[PBE+D3(BJ)] ZrSnSe4 in C2/m: average interlayer spacing = 5.992 Å
[PBE+D3(BJ)] TiS₃ in P2₁/m, #11: average interlayer spacing = 8.599 Å
[PBE+D3(BJ)] WSSe in Pm, #6: average interlayer spacing = 6.247 Å
[PBE+D3(BJ)] Ta2WS6 in Cm: average interlayer spacing = 5.927 Å
[r²SCAN+D3(BJ)] HfSnSe₄ in P2/m, #10: average interlayer spacing = 6.193 Å
[PBE+D3(BJ)] Hf₂VS₄Se₂ in Cm, #8: average interlayer spacing = 5.798 Å
[PBE+D3(BJ)] HfZrSe4 in C2/m: average interlayer spacing = 6.052 Å
[PBE+D3(BJ)] PdTaNbS₆ in Cm, #8: average interlayer spacing = 5.688 Å
[PBE+D3(BJ)] Sn2S3Se in Pm: average interlayer spacing = 5.868 Å
[rev-vdW-DF2] GeTe₃S in Cm, #8: average interlayer spacing = 11.41 Å
[PBE+D3(BJ)] YBi2SbS6 in Cm: average interlayer spacing = 9.065 Å
[PBE+D3(BJ)] Bi₂Sb₂Se₃Te₃ in Pm, #6: average interlayer spacing = 9.832 Å
[r²SCAN+D3(BJ)] BiSbSeTe₂ in C2/m, #12: average interlayer spacing = 10.22 Å
[r²SCAN+D3(BJ)] In₄TeSeS₂ in Cm, #8: average interlayer spacing = 8.569 Å
[PBE+D3(BJ)] Bi₃SbTe₆ in Pm, #6: average interlayer spacing = 10.24 Å
[PBE+D3(BJ)] BiSb₃Se₂Te₄ in Cm, #8: average interlayer spacing = 9.808 Å
[PBE+D3(BJ)] HfSnS₂Se₂ in P2/m, #10: average interlayer spacing = 5.918 Å
[r²SCAN+D3(BJ)] MgZnI₄ in P2/m, #10: average interlayer spacing = 6.848 Å
[PBE+D3(BJ)] W₂MoS₃Se₃ in Cm, #8: average interlayer spacing = 6.244 Å
[rev-vdW-DF2] HfTaTe4 in P2/m: average interlayer spacing = 6.743 Å
[PBE+D3(BJ)] SnGeSe₄ in P2/m, #10: average interlayer spacing = 5.931 Å
[r²SCAN+D3(BJ)] In4Se3S in C2/m: average interlayer spacing = 8.418 Å
[PBE+D3(BJ)] AgAlCl4 in C2/m: average interlayer spacing = 5.629 Å
[PBE+D3(BJ)] Sn₂GeS₂Se₄ in Cm, #8: average interlayer spacing = 5.889 Å